Computed values

Crystal & Case & Method & Remark & Shift in the slab cell's dipole moment caused by adsorption (positive end towards vacuum counted as positive) [e Å] & Zero-point energy (ZPE) contribution to the adsorption energy [eV] & Entropy change on adsorption (harmonic approximation, 250 °C, 1 bar) [J/(mol K)] \\
\hline
amorphous SiO2 with 4.1 OH per nm² & diethyl sulfide adsorbed, 1.45 nm² cell & r²SCAN+rVV10 & one patch of a glass that a learned potential made; the slab has a lower form & 0.08 & 0.03 & -150 \\
a-Al2O3 with an OH site density of 7.2 sites/nm² & HfCl4 adsorbed, slab cell with a surface area of 1.11 nm² & r²SCAN+rVV10 & includes a surface proton's move; one patch of a glass that a learned potential made; the slab has a lower form & -0.83 & 0.08 & -199 \\
hydroxylated monoclinic ZrO2(-111), with 4.5 bridging OH per nm² & H2O adsorbed on a full inhibitor layer of butanethiol (bound by BuSH + OH* → C4H9S* + H2O; 3.0 per nm²), 1.33 nm² cell & r²SCAN+rVV10 & - & 0.16 & 0.10 & -149 \\
β-Si3N4(0001) slab with surface densities of 6.0 nm⁻² for Cl and 6.0 nm⁻² for NH & aniline adsorbed, slab cell with a surface area of 1.50 nm² & r²SCAN+rVV10 & - & 0.11 & 0.02 & -157 \\